Simulation summary

Crystal & Symmetry & Case & Theory & Remark & Result \\
\hline
Ru2Cl3Br3 & Pm & - & PBE+D3(BJ) & - & unit-cell edge length a 6.296 Å; b 5.731 Å; cell length c 10.86 Å \\
calcium zinc oxide CaZn$_3$O$_4$ & Amm2, No. 38 & (010)-oriented surface, 11.8 Å film & PBEsol+D3(BJ) & doubtful: the cells may differ in a second way, such as a distortion that only some of them made, so their differences needn't come from the stated change & calculated smallest direct gap 1.390 eV \\